When Ti6N (P-31m) (no spin) is calculated with r2SCAN, the calculated band gap is 0.00 eV.
We ran G0W0 with spin-orbit coupling on PbTi3O7 (#11) and found that its calculated band gap is 3.70 eV.
When half-Heusler LuPdBi is calculated with r2SCAN+rVV10, the calculated band gap is 0.00 eV.
When Cd11Pt(CN2)12 (#12) (spin polarization neglected) is calculated with B3LYP, the calculated band gap is 3.32 eV.
We ran HSE06 on Ag2MgGeS4 (#7) and found that its calculated band gap is 2.59 eV.
We ran r2SCAN on ScMoO2 (#13) and found that its calculated band gap is 0.00 eV.
When In2Si2O7 (C2/m) is calculated with DD-RSH-CAM with spin-orbit coupling, the calculated band gap is 6.58 eV.
We ran HSE06 on K2Li2SnTe4 (#42) and found that its calculated band gap is 1.71 eV.